DFT results

PtSi (Pnma), randomly placed Si atoms on Pt sites, 6.0 per 100 lattice sites, or 12% of the Pt sites by PBEsol (remark: the perfect host distorts too; many defects may have changed form on relaxing) → typical Pt–Pt NN distance 2.84 Å, typical d_NN(Pt→Si) 2.41 Å, typical Si–Si NN distance 2.68 Å
reaction Ru(chd)(CO)3* → Ru(CO)3* + chd* on Ru/Si-terminated CsCl-type RuSi(110), chd: 1,3-cyclohexadiene by RPBE//rev-vdW-DF2 (remark: the path may rise further; only an estimate, as no saddle converged) → E_TS − E(gas-phase reactant) 0.95 eV